Calculated properties

formula, symmetry, case, functional, remark, result
OH-terminated amorphous Al2O3 (7.2 OH nm⁻²), -, "reaction C2H2N3* + H* → triazole at a full inhibitor layer of 1,2,4-triazole (bound by triazole + OH* → C2H2N3* + H2O; 2.7 per nm²), supercell area of 1.11 nm²", r2SCAN+rVV10, one patch of a glass that a learned potential made; the slab has a lower form, Bader charge of the reacting O atom at the transition state -1.58 e; Bader charge of the reacting H atom at the transition state 0.56 e
(101) surface of tetragonal (P42/nmc) ZrO2, -, "indexed on the primitive cell, with water at a chemical potential of -1.0 eV from a free molecule's energy at 0 K, lowest termination found", r2SCAN+rVV10, not checked against measurements, water coverage 6.6 H2O per nm²
gas-phase formation of AlHF2 and Al(CH3)2F from AlF3 and AlH(CH3)2 via ligand exchange, -, -, r2SCAN-D4//ωB97X-D3(BJ), not checked against measurements, reaction enthalpy at 298 K -30.3 kJ/mol
LaFCl2⁺ → LaFCl⁺ + Cl (gas phase), -, -, ωB97M-V//ωB97X-D3(BJ), not checked against measurements, dissociation energy at 0 K 1.14 eV
the reaction Ti(HCl)(NH2)Cl* → Ti(NH2)Cl* + HCl* on N/Ti-terminated TiN(100), -, -, harmonic transition-state theory on r2SCAN+rVV10//rev-vdW-DF2, the same calculation in rev-vdW-DF2 missed its lab check on barriers; freeing the products takes more than this barrier; a reactant or product has no intact minimum; further bonds break past the saddle, log10 of the forward rate constant in s⁻¹ (200 °C) 12.0; log10 of the forward rate constant in s⁻¹ (300 °C) 12.1; log10 of the forward rate constant in s⁻¹ (400 °C) 12.2
low-density a-InGaZnO4 model with ρ = 5.53 g·cm⁻³, -, "Ga atom (bonded to 3 O and 1 H; to 4 O without the defect; 1.67 Å from the defect) at an O vacancy holding one H (charge +1; as H on metal; the missing O was bonded to 1 Ga and 2 Zn; nearest metals Ga at 1.7 Å, Zn at 2.0 Å, Ga at 3.0 Å, Zn at 3.1 Å and Ga at 3.7 Å)", DFT-r2SCAN, "not checked against measurements; a learned potential made the glass; without the cell's charged background, about 0.2 eV higher per unit of positive charge; with the core hole its sign may differ", initial-state Ga 1s binding-energy shift (relative to its element's mean in the defect-free film) 0.51 eV; initial-state Ga 1s binding-energy shift (relative to the same atom without the defect) 0.66 eV
zinc-blende ZnSe, -, cobalt interstitial (Co_i), DFT-HSE06, a lower state may be missing; less sure for a partly filled d or f shell; the host's gap may be too narrow; this method missed its lab check, transition level above valence band (+2/+1) 0.49 eV; transition level below conduction band (+2/+1) 1.93 eV
organosilicate glass (SiCOH) with 25% of the bridging O atoms replaced by CH2 (Si32C16O48H32 supercell), -, "reaction Si-C + H2O → Si-OH + H-C of one molecule with one Si-C bond, reactant complex at a single typical site: bond length 1.86 Å, Si under attack with 3 O and 1 C neighbors, departing C with 2 H and 2 Si neighbors at 106°, 109° and 117° to the bond", r2SCAN+rVV10, the glass is a bond-switching model, Bader charge of the attacked Si 3.14 e; Bader charge of the leaving C -1.53 e; Bader charge of the molecule's O -1.26 e; Bader charge of the transferred H 0.62 e
amorphous In-Zn-O with In:Zn = 1:5, -, "O atom (bonded to 1 In and 3 Zn at 1.97 to 2.17 Å), quenched sample no. 2, free of defects", r2SCAN with semicore states, "such values missed their lab check; a learned potential made the glass; the sign means little, as η is near 1", quadrupole coupling C_Q of ¹⁷O -3.63 MHz
gas-phase reaction [Ca(NH2)2]2 → 2 Ca(NH2)2, -, -, PBE0-D3(BJ), not checked against measurements, dissociation enthalpy at 298 K 293.0 kJ/mol; reaction entropy at 298 K and 1 bar 208 J/(mol K)
wurtzite GaN:Ti with 12.5% cation-site substitution and 4.17% of cation sites vacant for charge compensation, -, "zero stress, one Ga40Ti6N48 special quasirandom structure (SQS), single-domain", r2SCAN+rVV10, -, clamped-ion piezoelectric constant e33 -0.92 C/m²; internal-strain part of the piezoelectric constant e33 1.90 C/m²; clamped-ion elastic constant C33 434 GPa
the aqueous oxidation of the Si-Ge bond of SiH2(OH)-Ge(SiH3)3 (a cluster model of SiGe) by H2O2, -, "3 further explicit waters, etchant at 1 mol/L, multistep oxidation", ωB97M-V/C-PCM//B3LYP-D4, "this method missed its lab check; in ωB97M-V/SMD it lies below a neighboring minimum, so is no barrier from that side", "Gibbs energy of the first transition state relative to the separated reactants (Si-O forms and H transfer, 25 °C) 73.3 kJ/mol; Gibbs energy of the second transition state relative to the separated reactants (2 H transfers, 25 °C) 80.9 kJ/mol"
gas-phase negative ion formation via e⁻ + IrFCl → IrCl + F⁻, -, -, ωB97M-V//ωB97X-D3(BJ), not checked against measurements, thermochemical threshold energy at 0 K 1.29 eV
one Co atom adsorbed on the (0001) face of Ru whose fcc hollows are saturated with H, -, -, RPBE, the same calculation in r2SCAN+rVV10 missed its lab check on metal adatoms, adsorption energy from the free atom (negative if bound) -2.523 eV
"hydrogen-passivated (2×1) reconstruction of the silicon (001) surface, outside the reaction site", -, "reaction SiH2CH3* → SiH* + CH4(g) (elimination from an adsorbed fragment; the group's CH3 leaves with one of its own H atoms) at the two atoms of one dimer (Si-SiH2CH3 and Si-H), surface supercell of 2.36 nm²", ωB97M-V//r2SCAN+rVV10 with a CCSD(T) cluster correction, not checked against measurements, "reaction energy (to the separated products) 1.88 eV; reaction energy (to the adsorbed products, before desorption) 1.74 eV; desorption energy of the gaseous product 0.14 eV"
a-InGaZnO (In:Ga:Zn = 5:1:6), -, "Zn atom (bonded to 4 O; 3.71 Å from the defect) at an O vacancy (charge +2; the missing O was bonded to 2 In and 2 Zn; nearest metals In at 2.5 Å, Zn at 2.6 Å, Zn at 2.6 Å, Zn at 2.6 Å and In at 2.7 Å)", LAK on r2SCAN geometries, such values missed their lab check; a learned potential made the glass, quadrupole coupling C_Q of ⁶⁷Zn 14.7 MHz
a-InGaZnO (In:Ga:Zn = 2:1:3), -, "Zn atom (bonded to 4 O at 1.93 to 2.05 Å), quenched sample no. 2, free of defects", LAK on r2SCAN geometries, such values missed their lab check; a learned potential made the glass, quadrupole coupling C_Q of ⁶⁷Zn 9.5 MHz
wurtzite GaN, -, "substitutional scandium impurity at the gallium site next to a missing nitrogen atom (Sc_Ga–v_N), total spin moment of 1 μB in the +2 charge state and 0 μB in the +1 charge state", DFT-r2SCAN, one charge would lose its carrier to a band; from an extrapolated curve; such values missed their lab check, "relaxation energy (charge +2, from the geometry of charge +1) 0.60 eV; Huang Rhys factor (charge +2, from the geometry of charge +1) 25"
antipolar orthorhombic (Pbca) Hf0.5Zr0.5O2 with Ni on 6.25% of the cation sites and compensating vacancies on 3.12% of the O sites, -, "stress-free, one quasi-random Hf15Zr15Ni2O62 cell", HSE06 on r2SCAN+rVV10 geometries, not checked against measurements, energy relative to the polar Pca21 phase -2.1 meV per formula unit
gas-phase negative ion formation via e⁻ + Si2Br6 → SiBr3SiBr2 + Br⁻, -, parent molecule: hexabromodisilane, r2SCAN-D4//ωB97X-D3(BJ), not checked against measurements, thermochemical threshold energy at 0 K 0.36 eV
gas-phase ligand exchange Ru(Me-amd)2(CO)2 + Si2H6 → RuH(Me-amd)(CO)2 + CH3NC(CH3)N(CH3)SiH2SiH3, -, "Me-amd: N,N'-dimethylacetamidinate", r2SCAN-D4//ωB97X-D3(BJ), not checked against measurements, "transition-state enthalpy at 298 K (relative to the separated reactants, singlet path, step 1 of 2) 56.3 kJ/mol"
HfZrO4, Pc, "Al on Hf's site next to a vacancy of O, polar orthorhombic phase, Hf and Zr in alternate (001) planes, charge -1, on the O site with 2 Hf at 2.13 to 2.25 Å and 2 Zr at 2.13 to 2.26 Å, atom: Al with 6 O at 1.90 to 2.15 Å, part of the defect", PBEsol ΔSCF on r2SCAN geometries, "such values missed their lab check, which had only other elements", core-level Al 2p binding-energy shift (relative to Al on Hf's site at charge -1) -0.28 eV
4H-SiC, P63mc, "substitutional calcium impurity at the silicon site (Ca_Si), quasi-cubic Si site, spin moment 1 μB in charge state -1 and 0 μB in charge state -2", DD-r2SCAN, such values missed their lab check, vertical emission energy if radiative (electron capture at charge -1) 1.28 eV; vertical photoionization energy (electron release from charge -2) 2.19 eV; vertical emission energy if radiative (hole capture at charge -2) 1.31 eV; vertical photoionization energy (hole release from charge -1) 2.23 eV
reaction of adsorbed Mo(CH2CHCH2) with adsorbed H to give adsorbed Mo and adsorbed CH3CHCH2 on the (321) surface of molybdenum, -, -, rev-vdW-DF2, "this method missed its lab check; the saddle is only one stage's, and another may be higher; DFT didn't follow the whole path", activation barrier from the separately adsorbed reactants 1.20 eV